The (010) surface of In3AlGa2P3As3 (Cm) (6.1 Å film) was studied in PBEsol, where its conduction band minimum below the vacuum level equals 4.8 eV.